DFT-r2SCAN predicts that ZnAs [Pbca] has a single-crystal elastic constant C11 of 125 GPa, a single-crystal elastic constant C12 of 47.8 GPa, a single-crystal elastic constant C13 of 42.1 GPa, a single-crystal elastic constant C22 of 146 GPa, a single-crystal elastic constant C23 of 37.6 GPa and a single-crystal elastic constant C33 of 130 GPa.

DFT-r2SCAN predicts that TaNb₃V₈ [P3m1] has an unscreened Drude plasma energy of 2.60 eV, a minimum principal-axis bare plasma energy ħω_p,min of 2.37 eV, a first (lowest) plasmon energy of 10.09 eV, an α_s (opaque sample) of 37 %, a daylight transmission at 10 nm thickness of 11 % and a spectral width of the hyperbolic regime of 0.00 eV.

DFT-r2SCAN predicts that ZrFeIr4Zn2 [P4/mmm] has a mean Bader atomic volume of zirconium of 11.2 Å3, a mean Bader atomic volume of iron of 9.5 Å3, a mean Bader atomic volume of iridium of 18.8 Å3 and a mean Bader atomic volume of zinc of 10.2 Å3.

DFT-r2SCAN predicts that VRhAl₅ [P4/mmm] has a nearest-neighbour bond length d(Rh–Al) of 2.49 angstrom, a d_NN(Al–Al) of 2.75 angstrom and a nearest-neighbour bond length d(V–Al) of 2.75 angstrom.

DFT-r2SCAN gives Ba₆Pt₂AuN [R3] an average partial charge on barium by Bader partitioning of 1.09 e, an average partial charge on platinum by Bader partitioning of -1.71 e, an average partial charge on gold by Bader partitioning of -1.29 e and an average partial charge on nitrogen by Bader partitioning of -1.84 e.

DFT-r2SCAN gives ScZrAl₂ [Amm2] a bare plasma frequency ω_pl of 3.70 eV, an RMS Fermi velocity of 3.85 ×10⁵ m/s, a product of resistivity and mean free path of 15.1 ×10⁻¹⁶ Ω m², a minimum plasma energy ħω_p of 2.58 eV, a highest plasma frequency ω_p in any direction of 5.17 eV and a best-axis ρλ of 8.14 ×10⁻¹⁶ Ω m².

DFT-r2SCAN predicts that Ca₃AgZn₂ [P4/mmm] has a mean Bader atomic volume of calcium of 15.3 Å3, a mean Bader atomic volume of silver of 35.2 Å3 and a mean Bader atomic volume of zinc of 33.2 Å3.

DFT-r2SCAN gives Na₃UNp₂N₆ [C2/m] an electron occupation of the 6d subshell per uranium atom of 1.9, a centroid of the occupied U 6d PDOS (E_VBM = 0) of -3.83 eV, an electron occupation of the 5f subshell per uranium atom of 2.6, a centroid of the occupied U 5f PDOS (E_VBM = 0) of -2.41 eV, an electron occupation of the 6d subshell per neptunium atom of 1.7 and a centroid of the occupied Np 6d PDOS (E_VBM = 0) of -3.55 eV.

DFT-r2SCAN predicts that TiNb2In [P4/mmm] has a ΔE_f of -0.12 eV per atom.

DFT-r2SCAN gives Ba₂YTiO₆ [Fm3̄m] a mean Bader atomic volume of barium of 22.8 Å3, a mean Bader atomic volume of yttrium of 11.7 Å3, a mean Bader atomic volume of titanium of 6.7 Å3 and a mean Bader atomic volume of oxygen of 13.9 Å3.

DFT-r2SCAN predicts that HfTa2Ga4 [I4/mmm] has an ε_2^inter(3 eV) of 20 and an ε_2^inter(5 eV) of 13.

r²SCAN+U predicts that CsLiNpCl₆ [P3̄1c] has a site-projected magnetic moment of Np of 2.88 Bohr magnetons.

DFT-r2SCAN gives La₂Rh₄AuGe₃ [P4̄m2] an electron occupation of the 5d subshell per gold atom of 9.6, an Au 5d-band center vs. E_F (occupied states) of -4.93 eV, an electron occupation of the 4s subshell per germanium atom of 1.4, a Ge 4s-band center vs. E_F (occupied states) of -9.18 eV, an electron occupation of the 4p subshell per germanium atom of 2.7 and a Ge 4p-band center vs. E_F (occupied states) of -3.49 eV.

r²SCAN+U gives Mg₂CrWO₆ [P2₁/c] a magnetization M of 0.40 Bohr magnetons per atom.

r²SCAN+rVV10 predicts that AgScSnTe₃ [Cmcm] has an electron occupation of the 4d subshell per silver atom of 9.8, a centroid of the occupied Ag 4d PDOS (E_VBM = 0) of -4.80 eV, an electron occupation of the 3d subshell per scandium atom of 1.7, a centroid of the occupied Sc 3d PDOS (E_VBM = 0) of -2.33 eV, an electron occupation of the 5s subshell per tin atom of 1.9 and a centroid of the occupied Sn 5s PDOS (E_VBM = 0) of -6.43 eV.

DFT-r2SCAN predicts that Ti3SnH [Pm-3m] has a ΔE_f of -0.44 eV per atom.